| Formula | Symmetry | Case | Theory | Calculated band gap [eV] | measured |
|---|---|---|---|---|---|
| Zn2SiO4 | I-42d | - | DFT (LDA) | 2.7 | Zn2SiO4 (willemite, R-3): band gap 5.4 eV |
| V3Mo | Fm-3m | (110) slab, 6.4 Å film | hybrid DFT (HSE06) | 0.0 | - |
| ZrCoC | P-62m | (10-10) slab, 10.3 Å film | hybrid DFT (HSE06) | 0.0 | - |
| RuWO5 | Pmma | (100) slab, 9.6 Å film | DFT (r2SCAN) | 0.0 | - |